{"formula": "GePd₃Pt₃Si₂", "sg": "P6̄2m", "xc": "PET-OMAD-S (machine-learned potential)", "bulk modulus [GPa]": 197}
{"formula": "CaGeSiZn₂", "sg": "I4̄m2", "xc": "r2SCAN+SOC", "formation energy [eV per atom]": -0.24}
{"formula": "CaCl₆Na₂Pb", "sg": "R3", "xc": "vdW-DF3-opt1", "volume [Å³ per atom]": 26.6}
{"formula": "Cu₂Mo", "sg": "I4/mmm", "case": "in the unit cell of NbCu₂", "xc": "rSCAN", "density of states within about 0.2 eV of the Fermi level [states/eV per atom]": 0.650, "mean Fermi velocity [10⁵ m/s]": 5.027}